- a-Al2O3 on monolayer MoS2, S atom (bonded to 3 Mo at 2.35 to 2.36 Å; 3.1 Å from the defect's centre; 1.5 Å into the monolayer MoS2 from the other interface) at an S vacancy (charge +1; spin moment 1 μB; 1.6 Å into the monolayer MoS2 from the interface) in a stack: HSE06 on HSE06+D3(BJ) geometries (remark: one small model of the interface) intrinsic-atomic-orbital (IAO) charge of S (ground state) -0.16 e
- SiO2 on the polar planes of GaN, added S atom (bonded to 3 Ga at 2.22 to 2.25 Å; 0.4 Å into the GaN from the interface at the N face (000-1) of GaN) at an N dangling bond (backed by three Ga) with S in place of the N (charge 0; 0.4 Å into the GaN from the interface at the N face (000-1) of GaN) in a stack: HSE (remark: one small model of the interface) intrinsic-atomic-orbital (IAO) charge of S (ground state) -0.14 e